Computed values

| Crystal | Case | Method | Remark | Binding energy of the Ti 2p3/2 photoemission line (zero at the Fermi level, calibrated using one measured line) [eV] |
|---|---|---|---|---|
| clean C54-TiSi₂(001) | surface Ti atom (bonded to 8 Si, and to O of the adsorbate; level with the adsorbate-free surface's top heavy atom) beside intact adsorbed H2O, surface coverage 0.64 nm⁻² | r²SCAN ΔSCF on r²SCAN+rVV10 geometries | its lab check passed, but had no case like this; the thin slab distorts; the surface is metastable, as it has a lower form; its calibration, in a metal, may not carry over | 454.01 |
| TiN(111), with a full layer of F in the places of the next N | surface Ti atom (bonded to 3 N and 3 F; 1.3 Å below the surface's top heavy atom; one of 12 alike) | PBEsol ΔSCF on r²SCAN+rVV10 geometries | its lab check passed, but had no case like this; an idealized termination; its calibration, in a metal, may not carry over | 454.60 |